Relaxed structures from a DFT study of interstitial O near the interface of HfO2/SiO2 on Si(001)

They can include metastable forms and reference structures, such as a clean host or a free molecule. Learned potentials proposed many of the starting structures, and made any amorphous part.

A periodic cell (H8Hf66O261Si244), relaxed in HSE06:
579
Lattice="10.8885 10.8885 0 -10.8885 10.8885 0 1.0762 -0.3654 37.9438" pbc="T T T"
O -2.559 8.105 0.213
O -8.026 13.61 0.156
O 2.86 13.609 0.156
O -2.561 18.994 0.213
Si -1.419 9.261 0.267
Si -6.852 14.736 0.289
Si 4.035 14.735 0.29
Si -1.421 20.149 0.267
Si 1.603 1.725 0.425
Si 2.012 7.05 0.37
Si -6.777 9.384 0.424
Si 4.112 9.385 0.426
Si 1.6 12.613 0.423
Si 2.01 17.938 0.374
Si -3.68 6.969 0.501
Si -3.681 17.857 0.501
Si -1.705 3.569 0.62
Si -3.378 12.681 0.581
Si 7.51 12.68 0.581
Si -1.705 14.458 0.619
Si 0.253 8.144 1.545
Si 0.251 19.034 1.546
Si -8.051 10.938 1.62
Si 2.836 10.938 1.62
Si 3.032 5.459 1.715
Si -5.247 8.191 1.746
Si 5.641 8.191 1.748
Si -2.4 10.901 1.714
Si 8.489 10.9 1.716
Si -5.21 13.668 1.661
Si 5.677 13.667 1.662
Si 3.032 16.346 1.717
Si -2.571 5.382 1.802
Si -2.571 16.271 1.802
Si 0.109 2.76 1.857
Si 0.108 13.648 1.857
Si -1.093 6.791 2.992
Si -9.352 9.531 2.995
Si 1.536 9.53 2.995
Si -3.847 9.569 3.044
Si 7.041 9.568 3.046
Si -6.61 12.264 2.976
Si 4.278 12.263 2.977
Si -1.093 17.679 2.993
Si 1.567 4.157 3.065
Si -6.54 6.798 3.122
Si 4.348 6.797 3.123
Si 1.567 15.044 3.066
Si -1.097 1.289 3.189
Si -3.957 4.106 3.157
Si -1.098 12.177 3.189
Si -3.958 14.994 3.157
Si -2.531 2.706 4.43
Si 0.221 5.487 4.435
Si -7.968 8.189 4.378
Si -2.474 8.162 4.363
Si 2.919 8.188 4.38
Si -5.25 10.915 4.378
Si 5.638 10.914 4.38
Si -7.952 13.626 4.372
Si -2.533 13.593 4.43
Si 2.936 13.626 4.373
Si 0.221 16.375 4.435
Si -2.475 19.05 4.365
Si -5.238 5.467 4.531
Si -10.622 10.834 4.489
Si 0.264 10.833 4.489
Si -5.239 16.354 4.531
Si -1.147 4.09 5.763
Si 4.26 4.079 5.795
Si -3.822 6.835 5.794
Si 1.576 6.843 5.773
Si -6.593 9.542 5.75
Si -1.144 9.494 5.787
Si 4.293 9.541 5.753
Si -3.899 12.25 5.772
Si -9.273 12.258 5.778
Si 1.613 12.257 5.779
Si 6.991 12.251 5.771
Si -1.148 14.976 5.763
Si 4.26 14.969 5.794
Si -3.823 17.721 5.796
Si 1.578 17.733 5.769
Si -1.142 20.383 5.786
Si 0.224 2.728 7.12
Si 2.919 5.471 7.126
Si -5.216 8.193 7.125
Si 5.67 8.189 7.126
Si -7.925 10.906 7.148
Si -2.516 10.884 7.102
Si 2.96 10.905 7.149
Si 8.374 10.885 7.101
Si -5.243 13.615 7.13
Si 0.221 13.614 7.121
Si 5.648 13.619 7.128
Si 2.92 16.362 7.123
Si -2.486 5.449 7.152
Si 0.215 8.157 7.156
Si -2.487 16.333 7.153
Si 0.219 19.045 7.153
Si -1.16 1.361 8.46
Si -3.878 4.083 8.484
Si 1.571 4.113 8.479
Si -6.582 6.812 8.476
Si -1.135 6.805 8.525
Si 4.304 6.808 8.478
Si -9.303 9.528 8.483
Si -3.851 9.547 8.49
Si 1.58 9.527 8.486
Si 7.039 9.545 8.485
Si -1.164 12.247 8.463
Si -6.565 12.266 8.514
Si 4.324 12.268 8.507
Si -3.88 14.966 8.485
Si 1.569 15.004 8.472
Si -1.133 17.693 8.519
Si -2.527 2.71 9.838
Si 2.962 2.783 9.827
Si 5.657 5.441 9.846
Si -5.226 5.452 9.845
Si -7.923 8.182 9.845
Si 2.963 8.181 9.845
Si 0.178 10.867 9.816
Si 5.708 10.915 9.848
Si 11.072 10.867 9.808
Si -2.532 13.592 9.843
Si 2.964 13.677 9.816
Si 0.22 5.441 9.872
Si -2.51 8.179 9.865
Si 8.38 8.174 9.858
Si -5.183 10.911 9.859
Si 0.22 16.33 9.869
Si 1.574 12.272 11.048
Si 1.571 1.375 11.059
Si -1.19 4.084 11.183
Si -3.887 6.82 11.206
Si 1.597 6.818 11.202
Si 7.003 6.811 11.195
Si -6.519 9.533 11.188
Si 4.371 9.537 11.174
Si 9.722 9.536 11.238
Si -1.193 14.972 11.177
Si 4.327 15.001 11.246
Si 1.597 17.709 11.198
Si 4.327 4.102 11.258
Si -1.17 9.536 11.254
Si -3.852 12.243 11.279
Si 7.04 12.249 11.264
Si 0.182 2.648 12.419
Si -7.91 10.972 12.387
Si 2.988 10.986 12.37
Si 0.187 13.545 12.41
Si -2.534 5.469 12.558
Si 2.975 5.515 12.589
Si -5.189 8.182 12.625
Si 0.237 8.172 12.565
Si 5.701 8.18 12.6
Si -5.203 13.614 12.649
Si 5.693 13.632 12.627
Si -2.542 16.346 12.555
Si 2.979 16.409 12.585
Si 0.229 19.059 12.556
Si -2.546 10.844 12.689
Si 8.35 10.849 12.663
Si 1.546 4.032 13.688
Si -9.213 9.601 13.721
Si 1.694 9.613 13.707
Si 1.543 14.937 13.681
Si -1.135 6.81 13.922
Si -6.602 12.196 13.92
Si -1.086 12.213 13.902
Si 4.297 12.224 13.894
Si 9.786 12.208 13.911
Si -1.151 17.702 13.906
Si -3.868 4.134 13.999
Si -6.625 6.925 14.032
Si 4.272 6.927 14.015
Si -3.866 15.007 14.011
Si 7.032 9.478 14.108
Si -3.865 9.473 14.154
Si 0.059 5.157 15.05
Si 2.64 13.424 15.043
Si 0.056 16.07 15.041
Si 0.561 0.176 15.136
Si 2.624 2.507 15.059
Si 0.591 11.084 15.123
Si -2.174 2.964 15.168
Si -7.608 8.774 15.201
Si 3.345 8.816 15.155
Si -5.782 10.395 15.221
Si 5.147 10.43 15.173
Si -2.147 13.852 15.17
Si -5.026 5.771 15.3
Si 5.858 5.768 15.29
Si 8.246 7.843 15.437
Si -2.621 7.829 15.469
O 1.562 1.383 15.58
O -1.039 4.061 15.637
O 1.587 12.294 15.572
O -1.033 14.971 15.64
O 7.064 6.767 15.743
O -3.812 6.76 15.758
H 0.864 5.764 16.13
H 0.842 16.693 16.128
O 3.033 3.309 16.41
O 3.056 14.243 16.383
O 0.357 10.254 16.519
O -2.686 13.082 16.507
O 8.119 13.11 16.495
O 0.312 21.127 16.531
H -5.511 10.825 16.622
H 5.414 10.84 16.581
O 5.109 5.407 16.692
O 2.625 8.764 16.652
O 5.124 16.297 16.704
O 2.489 19.536 16.663
O -1.98 18.994 16.923
O -1.937 8.047 16.963
Si 1.359 9.382 17.468
Si 1.281 20.246 17.508
O -4.382 14.471 17.85
O -0.798 5.84 17.921
Si 2.604 14.295 17.933
Si 2.598 3.36 17.966
O 0.481 8.154 18.028
Si -3.004 13.637 17.993
Si 7.847 13.616 18.008
O 6.507 14.516 17.956
O -0.847 16.824 17.965
O 1.088 3.955 18.139
Si 5.324 4.653 18.095
Si -0.957 7.434 18.111
O 1.089 14.902 18.077
Si 5.32 15.591 18.135
Si -1.11 18.409 18.171
O 0.327 19.144 18.202
O -1.644 3.418 18.483
O 2.681 12.799 18.52
O -1.639 14.391 18.473
O 3.854 4.18 18.615
O -8.222 12.769 18.582
O 3.839 15.112 18.623
Si -0.371 15.417 18.63
Si -0.384 4.451 18.669
O -8.934 10.256 18.668
O 1.919 10.277 18.695
O 7.399 12.395 18.943
O -3.416 12.464 18.993
O 5.941 5.584 19.267
O -4.995 5.687 19.286
Si -8.86 11.632 19.518
Si 2.069 11.681 19.492
O -1.501 7.664 19.65
O -1.902 18.644 19.596
O 0.521 1.238 19.886
O -4.178 10.12 19.913
O 6.607 10.073 19.935
O 0.595 12.238 19.897
O -0.262 4.734 20.24
Si 7.471 11.431 20.223
Si -3.315 11.457 20.237
O -0.176 15.67 20.203
O 9.064 11.15 20.412
O -1.716 11.188 20.395
Si -4.481 5.373 20.792
O 2.944 11.507 20.833
Si -4.526 16.106 20.787
O 0.783 7.24 20.879
O -8.01 11.447 20.864
Si -0.559 1.016 21.041
O -3.077 4.638 21.015
Si -0.494 11.989 21.034
Si -0.845 7.613 21.124
O -3.088 15.449 21.072
Si -1.739 18.907 21.193
Hf 5.919 8.815 21.259
Hf -4.969 9.002 21.316
O -4.425 6.899 21.418
O 4.027 8.198 21.44
O -5.643 15.1 21.421
O 6.337 6.683 21.496
O 5.321 15.258 21.494
O 3.127 5.739 21.593
O 6.992 12.062 21.623
O -0.562 19.844 21.571
O -3.8 12.05 21.651
O 3.192 16.71 21.69
Hf -1.194 15.416 21.807
O -0.917 2.402 21.877
Hf -1.266 4.428 21.878
O -0.87 13.359 21.885
O 1.461 7.755 22.026
O -6.736 8.273 22.038
O 7.802 8.582 22.01
O -0.801 8.933 21.994
O 2.916 14.071 22.139
O -1.615 17.497 22.055
O 2.873 3.129 22.163
Si 3.845 4.393 22.163
O -1.577 6.566 22.161
Si 3.037 7.212 22.201
Si 3.891 15.341 22.191
O 1.523 18.644 22.151
O 0.13 11.222 22.319
O 10.937 11.157 22.341
Si 2.97 18.124 22.428
O -3.58 9.042 22.603
O 5.299 10.229 22.576
O -5.855 10.537 22.589
Hf 3.129 11.961 22.735
Hf -7.7 11.899 22.758
O 0.425 4.846 23.098
Hf 0.623 20.141 23.14
O 2.533 9.954 23.248
O 0.373 15.705 23.154
Hf 7.542 6.68 23.313
Hf -3.422 7.12 23.311
Hf 0.568 9.417 23.32
O -8.412 9.995 23.345
Hf -4.354 11.702 23.526
Hf 6.557 11.707 23.53
O 4.875 12.813 23.589
O -5.979 12.915 23.641
O 1.558 1.815 23.672
O 1.577 12.763 23.674
O 3.787 4.693 23.801
O 3.271 7.347 23.841
O 3.853 15.534 23.845
O -4.442 15.935 23.814
Hf -0.477 1.549 23.941
O -4.247 5.265 23.866
Hf -0.488 12.538 23.925
O -2.062 15.778 23.933
O -1.879 4.576 24.007
O 5.792 7.634 24.004
O 8.348 12.798 23.987
O -2.5 12.913 23.993
Hf 1.82 3.812 24.133
O 3.256 18.112 24.094
Hf -6.543 9.25 24.159
Hf 4.374 9.257 24.196
Hf 1.856 14.762 24.18
O -5.134 7.676 24.261
O 0.543 7.838 24.628
Hf -0.529 5.98 24.711
O 10.602 10.627 24.75
O -0.272 10.699 24.75
Hf -0.498 16.926 24.746
O 0.52 18.717 24.677
O -2.168 7.417 24.836
O -2.209 18.348 24.785
O 6.184 10.142 24.899
O -4.759 10.181 24.906
Hf 5.014 5.932 24.972
Hf -3.429 14.51 24.994
Hf 7.5 14.514 24.984
Hf 5.059 16.812 25.024
O 3.675 11.195 25.077
O -7.222 11.251 25.098
O 0.132 3.056 25.253
O 0.107 13.978 25.258
O 1.325 5.492 25.438
O 6.548 12.541 25.545
O -4.305 12.564 25.544
O 1.342 16.372 25.477
Hf -6.365 13.087 25.716
Hf 4.532 13.081 25.718
O 2.709 3.031 25.876
O 2.702 13.901 25.882
O -5.333 14.926 25.916
O 5.574 14.894 25.852
Hf 2.066 7.307 26.021
O 3.625 8.754 26.037
Hf 2.122 18.219 26.017
O -7.245 8.804 26.059
O 6.651 6.3 26.323
O -4.22 6.286 26.433
O 3.691 6.056 26.462
O -2.303 9.784 26.511
O 8.58 9.775 26.532
O 3.732 16.929 26.527
O -1.103 6.012 26.63
O -1.144 16.902 26.614
Hf -2.61 7.576 26.835
Hf 8.266 7.597 26.788
Hf 10.499 10.446 26.797
Hf -0.413 10.468 26.841
Hf -4.102 10.668 26.754
Hf 6.805 10.666 26.761
O 1.427 0.791 26.879
O -2.938 3.748 26.904
O 1.213 9.139 26.877
Hf -7.899 10.493 26.94
Hf 2.977 10.475 26.937
O 1.436 11.681 26.879
O -2.934 14.66 26.895
O 1.238 20.023 26.895
O 9.903 12.363 27.04
Hf 0.92 2.727 27.138
O -0.975 12.384 27.057
Hf 0.921 13.627 27.17
O -6.191 11.774 27.363
O 4.663 11.774 27.353
O -4.394 8.845 27.59
O 6.467 8.841 27.567
Hf -4.375 4.924 27.936
Hf -4.406 15.818 27.882
O -0.951 18.827 28.04
O 1.877 6.895 28.056
O -0.953 7.948 28.068
O 1.919 17.804 28.086
O -0.517 3.915 28.207
O -3.637 12.035 28.195
O 7.241 12.03 28.201
O -0.523 14.827 28.205
O 2.224 3.787 28.312
O 2.235 14.684 28.322
Hf -2.046 13.419 28.386
Hf 8.856 13.396 28.382
O -6.001 14.572 28.449
O 4.907 14.551 28.43
Hf 3.347 5.473 28.473
Hf 3.358 16.382 28.497
O -2.905 17.077 28.546
O -2.856 6.158 28.597
Hf -0.924 5.855 28.765
O 5.176 6.409 28.823
Hf -0.968 16.768 28.76
O -5.691 6.398 28.887
O -8.145 9.732 28.897
O 2.738 9.713 28.883
O 10.587 10.34 28.881
O -0.304 10.351 28.887
Hf 0.797 8.522 28.993
Hf 0.802 19.413 28.985
Hf -5.312 12.77 29.205
Hf 5.578 12.773 29.212
O 0.899 1.879 29.382
Hf -5.143 8.347 29.407
Hf 5.745 8.34 29.394
O 0.901 12.775 29.367
O -3.617 14.375 29.411
O 7.285 14.357 29.426
O -5.503 10.504 29.677
O 5.377 10.489 29.659
O -7.182 12.41 29.897
O 3.708 12.403 29.904
O 0.179 6.942 30.131
O 0.15 17.834 30.122
Hf 2.335 2.982 30.201
Hf 2.341 13.873 30.211
O -1.643 12.781 30.273
O 9.245 12.766 30.275
O 2.872 5.125 30.358
O -3.531 8.228 30.387
O 7.351 8.221 30.386
O 2.88 15.992 30.385
Hf -7.302 10.383 30.543
Hf 3.585 10.374 30.532
Hf -0.018 11.401 30.602
Hf 10.869 11.384 30.592
O -1.348 4.647 30.773
O -1.368 15.546 30.77
O -6.496 8.499 30.912
O 4.392 8.49 30.9
O 0.872 9.376 30.891
O 0.877 20.255 30.894
O -5.049 13.387 31.246
O 5.836 13.391 31.25
Hf -2.984 14.14 31.405
Hf 7.919 14.134 31.41
O 1.928 0.851 31.617
O 1.924 11.748 31.614
O 1.062 3.701 31.678
O 1.045 14.582 31.669
Si 7.697 8.419 31.949
Si -0.309 4.501 31.99
Si -3.185 8.419 31.951
Si -0.322 15.39 31.98
O 3.508 3.408 32.051
O -3.822 4.929 32.101
O 3.493 14.28 32.075
O -3.831 15.821 32.099
Hf 0.256 18.758 32.148
O -1.724 7.859 32.2
Hf 0.263 7.871 32.152
O -1.734 18.744 32.203
O 2.391 7.226 32.264
O -3.428 9.963 32.333
O 7.452 9.963 32.33
O -1.022 11.014 32.294
O 9.864 10.998 32.292
O 2.387 18.107 32.266
Hf 2.513 5.201 32.457
Si -6.074 13.494 32.514
Si 4.814 13.491 32.521
Hf 2.501 16.083 32.466
O 0.345 5.822 32.63
O -3.091 12.61 32.644
O 7.799 12.605 32.646
O 0.341 16.706 32.623
O -7.691 9.848 32.717
O 3.195 9.849 32.7
O -4.384 7.599 32.771
O 6.494 7.602 32.772
Si 8.397 11.146 32.939
Si -2.493 11.152 32.94
O -6.66 12.019 32.882
O 4.235 12.011 32.884
O 4.722 5.964 32.954
Hf -6.844 7.961 32.97
Hf 4.05 7.966 32.967
Si -8.165 11.368 33.007
Si 2.726 11.371 33.001
O 4.727 16.851 32.958
O -1.111 3.592 33.101
Si -4.513 5.949 33.108
Si 6.37 5.951 33.109
O -1.12 14.485 33.096
O 0.286 8.72 33.943
O -5.474 14.197 33.856
O 5.418 14.194 33.859
O 0.283 19.603 33.941
O 1.907 0.787 34.327
O 1.91 11.674 34.322
O 2.437 5.221 34.417
O 2.432 16.106 34.426
O -3.707 5.848 34.522
O -3.711 16.738 34.521
O -2.639 10.965 34.561
O 8.248 10.96 34.56
Si -0.906 3.437 34.759
O 3.411 7.635 34.821
Si -0.908 14.328 34.754
O 3.407 18.52 34.826
O 0.616 2.884 35.111
O 0.614 13.771 35.103
O 3.477 2.529 35.346
O -1.268 4.906 35.31
O -1.632 7.459 35.259
O -2.099 13.395 35.276
O 3.477 13.416 35.346
O 8.791 13.391 35.277
O -1.269 15.797 35.306
O -1.637 18.349 35.26
Si 2.442 6.468 35.441
Si -0.141 8.137 35.374
Si -5.788 13.679 35.385
Si 5.102 13.677 35.388
Si 2.438 17.355 35.446
Si -0.144 19.024 35.374
Si 1.948 1.95 35.465
Si -2.412 6.06 35.49
O -4.695 12.463 35.527
O 6.194 12.46 35.531
Si 1.948 12.838 35.461
Si -2.415 16.949 35.49
Si -3.085 12.137 35.576
Si 7.805 12.133 35.576
O 0.936 6.989 35.732
O 0.931 17.876 35.736
O -0.088 9.215 36.617
O -5.461 14.682 36.629
O 5.428 14.68 36.631
O -0.09 20.104 36.616
O 1.87 1.25 36.922
O 2.869 5.905 36.904
O 1.868 12.14 36.919
O 2.864 16.792 36.91
O -3.034 6.001 36.988
O -3.036 16.889 36.988
O -2.749 11.682 37.077
O 8.142 11.678 37.078
H -0.153 3.628 37.234
H -5.056 9.59 37.156
H 5.835 9.591 37.159
H -0.152 14.518 37.233
O -6.785 7.888 37.898
O 4.104 7.889 37.896
